{"compound": "ordered Hf₀.₈Ti₀.₂S₀.₂Se₁.₈", "space_group": "Cm", "system": "two-dimensional structure, 1 ML", "method": "HSE06+D3", "avg. NN distance r_NN [angstrom]": 2.598, "z_max − z_min of the atomic positions [angstrom]": 3.239, "cell parameter a [angstrom]": 3.698, "unit-cell parameter b [angstrom]": 31.92}